According to the study of adsorption in HSE06 (starting from r2SCAN's structures), rhombohedral Cu-Au compound Cu₇Au₆(0001) in R3̄m, No. 166 has an adsorption energy of H by HSE06 of -0.11 eV, an adsorption energy of S by HSE06 of -0.48 eV and an adsorption energy of H less that of S by HSE06 of 0.37 eV.
At the the study of adsorption in HSE06 (starting from r2SCAN's structures) level, triclinic ordered TiGe₀.₁₂₅Si₀.₈₇₅(11̄1) in P1̄, No. 2 shows an adsorption energy of H by HSE06 of -0.263 eV.